First-principles data

compound & space group & case & method & remark & result \\
\hline
half-Heusler NbIrGe & #216 & - & TM & - & computed smallest direct gap 1.279 eV \\
orthorhombic Sc$_2$Zn & #63 & - & DFT-PBEsol & - & elastic Debye temperature 357.1 K \\
orthorhombic Mn$_2$FeSi$_3$ & #65 & - & DFT-r2SCAN & - & computed band gap 0.00 eV \\
MgHg2Zn3S6 & P3m1 & - & DFT-PBEsol & - & computed smallest direct gap 0.782 eV \\
tetragonal RuRh$_4$Ti$_5$ & #123 & - & r²SCAN+rVV10 & - & volume 14.5 Å³ per atom \\
rhombohedral CdZn$_4$S$_3$Se$_2$ & #160 & - & DFT-PBEsol & without LO-TO splitting & highest zone-center phonon 333 cm⁻¹ \\
Sr3S2Se & P-3m1 & - & rMGGAC & - & hole mass (harmonic mean over directions) 0.626 m_e \\
orthorhombic RbC & #71 & - & HSE06+BSE & - & binding energy of the lowest direct exciton 1.654 eV; energy of the lowest bright exciton 3.562 eV; refractive index at 589 nm with excitons 1.771 \\
cubic Pt$_7$Zn & #225 & - & DFT-HSE06 & - & formation energy -0.26 eV per atom \\
orthorhombic Mg$_4$NiRh & #65 & - & DFT-PBEsol & - & density of states within about 0.2 eV of the Fermi level 0.403 states/eV per atom; shear modulus (Hill average) 32.29 GPa; Young's modulus (Hill average) 82.14 GPa; Poisson's ratio (Hill average) 0.272; longitudinal speed of sound in a polycrystal 4.907 km/s; transverse speed of sound in a polycrystal 2.747 km/s \\
tetragonal WRu$_2$Zn & #123 & - & DFT (LDA) & - & resistivity times mean free path, ρλ (in the basal plane) 8.831 10⁻¹⁶ Ω m²; resistivity times mean free path, ρλ (along c) 55.58 10⁻¹⁶ Ω m² \\
rhombohedral RbInO$_2$ & #166 & ε = +3% along [0001], all other strain components zero & DFT-r2SCAN & - & mean distance to the nearest neighbour 2.410 Å; shortest distance from Rb to its first shell of neighbours 2.898 Å; longest distance from Rb to its first shell of neighbours 2.898 Å \\
monoclinic Ti$_{10}$CdIn & #12 & - & DFT-PBEsol & - & volume 17.2 Å³ per atom \\
cubic Ba$_2$IrPtO$_6$ & #225 & - & PET-OMat-S (machine-learned potential) & not the ground state & longitudinal speed of sound in a polycrystal 4.224 km/s; transverse speed of sound in a polycrystal 1.473 km/s; elastic Debye temperature 206.9 K \\
MgHgPb2P4 & I-4 & - & DFT (LDA) & - & volume 26.0 Å³ per atom \\
2H-TaSe2 & P63/mmc & +2.25% shear strain between [1-100] and [0001] & DFT (LDA) & - & density of states within about 0.2 eV of the Fermi level 0.835 states/eV per atom; energy relative to the unstrained cell 0.246 meV/atom; shear stress 0.159 GPa \\
tetragonal MgCdRh$_2$N$_2$ & #123 & - & DFT-PBEsol & - & bulk modulus 150 GPa \\
monoclinic NbVMoO$_8$ & #8 & - & DFT-PBEsol & - & volume 13.4 Å³ per atom \\
ZnAl2Se4 & P-42m & +1.5% uniaxial strain along [110] & r²SCAN+rVV10 & - & energy relative to the unstrained cell 1.497 meV/atom; uniaxial stress, positive in tension 1.344 GPa \\
rhombohedral LaAlB$_2$O$_6$ & #148 & - & DFT-r2SCAN & - & computed band gap 5.24 eV \\
SrCa3S4 & R-3m & - & DFT-r2SCAN & - & static dielectric constant 10.8 \\
Ge4SSeTe2 & R-3m & - & DFT-r2SCAN & - & density 5.759 g/cm³; mean distance to the nearest neighbour 2.834 Å; lattice constant a 4.068 Å; lattice constant c 39.63 Å; mean distance from the Ge site to its 6 nearest neighbours 2.874 Å \\
Cs2Zn3Zr2S8 & P-1 & - & DFT-r2SCAN & - & volume 27.4 Å³ per atom \\
RuCuAl2 & P63mc & - & DFT-r2SCAN & doubtful & density of states within about 0.2 eV of the Fermi level 0.426 states/eV per atom \\